Compound  Space group  Case  Functional  Remark  Result  experiment
MoN  P63/mmc  neutral N vacancy, 32-atom cell, Mo-rich  DFT-PBE  doubtful: it includes the strain energy of another functional's geometry  energy of formation 0.32 eV  -
indium metal  I-43m  Sn on a lattice site (Sn_{In}) (site 1 of 4), site fraction 1/29  DFT-PBE  -  lattice parameter a 11.74 Å; average of the 16 shortest interatomic distances from the doping site 3.639 Å; lattice volume change on a per-atom basis -0.116 %  -
AuCu3-type Pd3La  -  -  DFT-PBE  -  computed VBM–CBM gap 0.00 eV  band gap = 0 eV (a metal, no gap)
hafnium titanate(100)  I-4m2  film thickness 5.8 Å  DFT-PBEsol  -  average nearest-neighbour interatomic distance 1.893 Å; height difference between the highest and lowest nuclei in the film 4.816 Å; shortest interatomic contact 1.746 Å  -
TiHfSi2O8  Immm  -  HSE03  doubtful: it includes the strain energy of another functional's geometry  enthalpy of mixing ΔH_mix from the Cmmm end members TiSiO4 and HfSiO4 8.122 meV/atom  -
GeSb2Se4  R3m  In dopant on a Ge site (In_{Ge}), In doping level: 14.3%  DFT (LDA)  -  computed energy separation between the highest filled and lowest empty states 0.000 eV  -
Ge6Si  C2/m  neutral Ge vacancy (V_{Ge}) (site 5 of 6), supercell of 56 atoms  DFT-PBE  -  average outward breathing displacement of the defect's nearest neighbours -0.606 Å; maximum atomic displacement in the host lattice 2.232 Å  -
WC-type NbN  P-6m2  (11-20) surface, 8.9 Å film  DFT-PBEsol  -  density of states within about 0.2 eV of the Fermi energy 0.571 states/eV per atom  -